Computed values

HfZrSe2Te2 in P2/m, #10, +1.5% axial strain in the [100] direction by DFT (LDA) → total energy per atom referenced to zero strain 0.835 meV per atom, tension-positive uniaxial stress 0.614 GPa